Calculations on substitutional N on the O site near the interface of SiO2 on the polar faces of GaN (0.7 Å inside the a-SiO2 layer, measured from interface 1 with the Ga-face (0001) of GaN, site bonded to 2 Ga atoms and 1 Si atoms) with DFT-HSE06 (remark: one site in one model; this method missed its lab check) yield an effective electron correlation energy, U_eff, of the defect in charge state 0 of 1.14 eV.